When tetragonal Hf<sub>2</sub>RhAu<sub>3</sub> in P4mm, No. 99 ([110] axis strained by +1%, remaining dimensions unchanged) is calculated with r²SCAN, the N(E) within ~0.2 eV of E<sub>F</sub> is 0.412 states/eV per atom, the energy relative to the unstrained structure is 1.664 meV atom⁻¹ and the uniaxial stress (tension positive) is 2.994 GPa. We ran HSE on rhombohedral In<sub>3</sub>GaP<sub>4</sub> in R-3m, No. 166 and found that its N(E) within ~0.2 eV of E<sub>F</sub> is 0.413 states/eV per atom. When tetragonal Sn<sub>4</sub>C<sub>5</sub> in I4/m, No. 87 is calculated with GGA-PBEsol, the N(E) within ~0.2 eV of E<sub>F</sub> is 0.657 states/eV per atom, the arithmetic mean of the Voigt and Reuss shear moduli is 46.05 GPa, the E<sub>VRH</sub> is 121.8 GPa, the C<sub>11</sub> is 191.7 GPa, the C<sub>12</sub> is 74.31 GPa and the C<sub>13</sub> is 77.21 GPa. When MoNi2Si2 in P4/mbm is calculated with r²SCAN, the N(E) within ~0.2 eV of E<sub>F</sub> is 0.136 states/eV per atom. When tetragonal BaZnGa<sub>2</sub>Ge in I-4m2, No. 119 is calculated with BEEF-vdW, the N(E) within ~0.2 eV of E<sub>F</sub> is 0.384 states/eV per atom. We ran GGA-PBEsol on MgSc2Au in P4/mmm and found that its N(E) within ~0.2 eV of E<sub>F</sub> is 0.894 states/eV per atom, its average band velocity magnitude at E<sub>F</sub> is 3.031 10⁵ m/s, its arithmetic mean of the Voigt and Reuss shear moduli is 36.23 GPa, its E<sub>VRH</sub> is 93.11 GPa, its C<sub>11</sub> is 111.7 GPa and its C<sub>12</sub> is 69.93 GPa. When trigonal Ga<sub>2</sub>Al<sub>2</sub>N<sub>3</sub>P in P3m1, No. 156 (-0.8% equibiaxial strain in (0001)) is calculated with HSE, the N(E) within ~0.2 eV of E<sub>F</sub> is 0.028 states/eV per atom, the energy relative to the unstrained structure is 1.727 meV atom⁻¹ and the mean in-plane stress σ<sub>∥</sub> (positive = tensile) is -2.672 GPa. We ran r²SCAN on LuNi4Au in F-43m (on the lattice of HfNi4Au) and found that its N(E) within ~0.2 eV of E<sub>F</sub> is 0.872 states/eV per atom. We ran DFT-LDA on B19 VPt (under uniaxial strain of +1.6% in the [010] direction) and found that its N(E) within ~0.2 eV of E<sub>F</sub> is 1.006 states/eV per atom and its average band velocity magnitude at E<sub>F</sub> is 3.055 10⁵ m/s. When NiVF6 in R-3 is calculated with GGA-PBEsol (remark: not the ground state), the N(E) within ~0.2 eV of E<sub>F</sub> is 0.959 states/eV per atom, the spin polarization P close to the Fermi level is 81.14 %, the arithmetic mean of the Voigt and Reuss shear moduli is 33.27 GPa, the E<sub>VRH</sub> is 70.99 GPa, the C<sub>11</sub> is 61.87 GPa and the C<sub>12</sub> is -16.04 GPa. We ran GGA-PBEsol on ZrCoZn in Cmcm (-0.8% uniaxial strain along [001]) and found that its N(E) within ~0.2 eV of E<sub>F</sub> is 0.589 states/eV per atom, its energy relative to the unstrained structure is 0.455 meV atom⁻¹ and its uniaxial stress (tension positive) is -1.289 GPa. When trigonal ZrPt<sub>2</sub>S<sub>2</sub>Se<sub>4</sub> in P3m1, No. 156 is calculated with r2SCAN+D3(BJ)+SOC, the N(E) within ~0.2 eV of E<sub>F</sub> is 0.105 states/eV per atom. We ran HSE on orthorhombic MnCo<sub>2</sub>Sn<sub>3</sub> in Cmmm, No. 65 (-1% equibiaxial strain in (100)) (remark: doubtful: it relaxed to a cell whose proportions differ from the given one's by over 8%) and found that its N(E) within ~0.2 eV of E<sub>F</sub> is 0.269 states/eV per atom, its spin polarization P close to the Fermi level is 18.51 %, its largest on-site spin moment is 4.029 μB, its energy relative to the unstrained structure is 1.695 meV atom⁻¹ and its mean in-plane stress σ<sub>∥</sub> (positive = tensile) is -1.392 GPa. We ran GGA-PBEsol on orthorhombic HfTi<sub>2</sub>In in Pmmm, No. 47 and found that its N(E) within ~0.2 eV of E<sub>F</sub> is 1.318 states/eV per atom, its average band velocity magnitude at E<sub>F</sub> is 2.222 10⁵ m/s, its arithmetic mean of the Voigt and Reuss shear moduli is 45.10 GPa, its E<sub>VRH</sub> is 118.8 GPa, its Drude plasma energy ħω_p averaged over directions is 3.858 eV and its orientation-averaged ρλ product is 10.39 10⁻¹⁶ Ω m². We ran r²SCAN on hexagonal Mg<sub>3</sub>In in P6<sub>3</sub>/mmc, No. 194 and found that its N(E) within ~0.2 eV of E<sub>F</sub> is 0.406 states/eV per atom. We ran AM05 on rhombohedral Ta<sub>2</sub>C in R-3m, No. 166 and found that its N(E) within ~0.2 eV of E<sub>F</sub> is 0.608 states/eV per atom and its average band velocity magnitude at E<sub>F</sub> is 3.876 10⁵ m/s. When tetragonal ScRh<sub>2</sub>Cu in P4/mmm, No. 123 is calculated with DFT-LDA, the N(E) within ~0.2 eV of E<sub>F</sub> is 1.167 states/eV per atom and the average band velocity magnitude at E<sub>F</sub> is 2.941 10⁵ m/s. When tetragonal CaIrRuSi<sub>2</sub> in I-4m2, No. 119 (lattice parameters set to CaIrRuGe<sub>2</sub> values) is calculated with HSE, the N(E) within ~0.2 eV of E<sub>F</sub> is 0.352 states/eV per atom. When hexagonal YTiPt<sub>4</sub>Al<sub>2</sub> in P-6m2, No. 187 (lattice parameters set to YScPt<sub>4</sub>Al<sub>2</sub> values) is calculated with GGA-PBEsol, the N(E) within ~0.2 eV of E<sub>F</sub> is 0.664 states/eV per atom. When tetragonal Ta<sub>2</sub>Ir in I4/mcm, No. 140 is calculated with r²SCAN, the N(E) within ~0.2 eV of E<sub>F</sub> is 0.820 states/eV per atom, the Drude plasma energy ħω_p averaged over directions is 3.328 eV, the ab-plane unscreened plasma frequency is 3.235 eV, the c-axis Drude plasma frequency is 3.508 eV, the orientation-averaged ρλ product is 13.64 10⁻¹⁶ Ω m² and the ρ<sub>0λ</sub> within the basal plane is 14.34 10⁻¹⁶ Ω m². We ran r²SCAN on WRuNi2 in I-4m2 and found that its N(E) within ~0.2 eV of E<sub>F</sub> is 0.791 states/eV per atom and its average band velocity magnitude at E<sub>F</sub> is 3.030 10⁵ m/s. When orthorhombic TiMoZnAl in Pmmm, No. 47 is calculated with vdW-DF3-opt1, the N(E) within ~0.2 eV of E<sub>F</sub> is 0.515 states/eV per atom and the average band velocity magnitude at E<sub>F</sub> is 4.155 10⁵ m/s. When LaTiSi in P4/nmm is calculated with mBEEF, the N(E) within ~0.2 eV of E<sub>F</sub> is 1.199 states/eV per atom. When rhombohedral Al<sub>5</sub>N<sub>2</sub>AsSb<sub>2</sub> in R3m, No. 160 is calculated with HSE (remark: doubtful: it relaxed to a cell whose proportions differ from the given one's by over 8%), the N(E) within ~0.2 eV of E<sub>F</sub> is 0.154 states/eV per atom. We ran vdW-DF-cx on monoclinic RuMnTe<sub>4</sub> in P2/m, No. 10 and found that its N(E) within ~0.2 eV of E<sub>F</sub> is 0.661 states/eV per atom, its spin polarization P close to the Fermi level is -9.98 % and its largest on-site spin moment is 3.349 μB. When tetragonal V<sub>2</sub>Mn<sub>3</sub>Al in P4/mmm, No. 123 is calculated with GGA-PBEsol, the N(E) within ~0.2 eV of E<sub>F</sub> is 0.822 states/eV per atom, the spin polarization P close to the Fermi level is -74.89 %, the arithmetic mean of the Voigt and Reuss shear moduli is 102.2 GPa, the E<sub>VRH</sub> is 264.3 GPa, the C<sub>11</sub> is 384.0 GPa and the C<sub>12</sub> is 117.8 GPa. We ran r²SCAN on tetragonal MoAgNi<sub>2</sub> in I4/mmm, No. 139 and found that its N(E) within ~0.2 eV of E<sub>F</sub> is 0.988 states/eV per atom, its average band velocity magnitude at E<sub>F</sub> is 2.278 10⁵ m/s, its Drude plasma energy ħω_p averaged over directions is 3.427 eV, its ab-plane unscreened plasma frequency is 3.408 eV, its orientation-averaged ρλ product is 11.43 10⁻¹⁶ Ω m² and its ρ<sub>0λ</sub> within the basal plane is 11.44 10⁻¹⁶ Ω m². We ran GGA-PBEsol on orthorhombic VWRhPt in Pmmm, No. 47 (shear strain of +4.5% between the [100] and [001] directions) and found that its N(E) within ~0.2 eV of E<sub>F</sub> is 0.553 states/eV per atom, its average band velocity magnitude at E<sub>F</sub> is 5.735 10⁵ m/s, its energy relative to the unstrained structure is 17.05 meV atom⁻¹ and its σ<sub>shear</sub> is 8.672 GPa. When trigonal Pd<sub>2</sub>Fe<sub>7</sub> in P-31m, No. 162 is calculated with DFT-LDA, the N(E) within ~0.2 eV of E<sub>F</sub> is 1.162 states/eV per atom, the spin polarization P close to the Fermi level is -70.75 % and the largest on-site spin moment is 2.649 μB. When tetragonal LaScTe in P4/nmm, No. 129 is calculated with DFT-LDA (remark: doubtful: the average over energy may be far from the value at the Fermi level itself, and can even change the other way), the N(E) within ~0.2 eV of E<sub>F</sub> is 0.844 states/eV per atom. When tetragonal TiTaSb in I4/mmm, No. 139 (shear strain of +1.8% between the [001] and [110] directions) is calculated with HSE03, the N(E) within ~0.2 eV of E<sub>F</sub> is 0.462 states/eV per atom, the energy relative to the unstrained structure is 0.705 meV atom⁻¹ and the σ<sub>shear</sub> is 0.655 GPa. When hexagonal BaPdP in P6<sub>3</sub>/mmc, No. 194 is calculated with DFT-LDA, the N(E) within ~0.2 eV of E<sub>F</sub> is 0.619 states/eV per atom.